compound	symmetry	system	functional	remark	result
BiInNbTe5	P2_1/m	-	r²SCAN+rVV10	the magnetic order is undecided	maximum atomic magnetic moment μ_max 0.69 Bohr magnetons; spontaneous magnetization 0.00 T; absolute spin polarisation at the Fermi level 0.00 %; ferromagnetic stabilization energy relative to the lowest competing magnetic order 0.0 meV per magnetic atom
Cs4(CN)I3	R3m	(21-31) surface	r²SCAN	-	surface formation energy 0.13 J m⁻²
lithium aluminate (LiAlO2)	I-42d	(1 1 1) surface	r²SCAN+rVV10	-	surface formation energy 1.83 J m⁻²
FeWCl6	Pmma	-	r²SCAN+U+rVV10	-	bulk elastic modulus 16 GPa